According to transition-state theory on optB88-vdW//r2SCAN+rVV10, bis(ethylcyclopentadienyl)ruthenium adsorbed on a full inhibitor layer of HCOOH (bound by HCOOH + OH* → CHO2* + H2O; 1.4 per nm²) on methylated amorphous SiO$_{2}$ with 2.8 Si-CH$_{3}$/nm² and 1.4 OH/nm² (model of SiOCH) (1.45 nm² surface unit cell) (remark: not checked against measurements; one patch of a glass that a learned potential made; the slab may have a lower form; with estimated vibrations) has a Arrhenius activation energy of molecular desorption (250 °C) of 0.80 eV, a log10 of the rate constant of molecular desorption in s⁻¹ (150 °C) of 8.7, a log10 of the rate constant of molecular desorption in s⁻¹ (250 °C) of 10.6 and a log10 of the rate constant of molecular desorption in s⁻¹ (350 °C) of 11.8.